{"compound": "Ca2Y2AgAuSe2Te4", "space_group": "Amm2", "system": "on the lattice of Sr2Y2AgAuSe2Te4", "method": "DFT-HSE06", "calculated energy band gap [eV]": 1.61}
{"compound": "Ga₃AsSb₂", "space_group": "P6₃mc, #186", "system": "in the Al₃AsSb₂ lattice", "method": "HISS", "calculated energy band gap [eV]": 0.27}
{"compound": "AuGaO₃", "space_group": "Cmmm, #65", "method": "DFT-HSE06", "calculated energy band gap [eV]": 2.70}
{"compound": "Sn₃SiO₈", "space_group": "P3, #143", "method": "DFT-HSE06", "calculated energy band gap [eV]": 4.23}